Compound & Symmetry & System & Method & Result \\
\hline
Hf$_2$CN & P6$_3$/mmc, hexagonal & (10-10) surface & r2SCAN & γ$_{surf}$ 2.13 J/m² \\
monoclinic CdZnInOF5 & Pc & - & r²SCAN+rVV10 & conduction-band density of states effective mass 0.38 m_0; m*$_{DOS}$,h 13.62 m_0; smallest vertical gap to the next band up among states near the conduction band edge 1.96 eV; smallest principal value of the conduction-band effective mass tensor 0.37 m_0; electron effective mass in the heaviest direction 0.41 m_0; splitting between the spin-up and spin-down conduction band minima 0.00 eV \\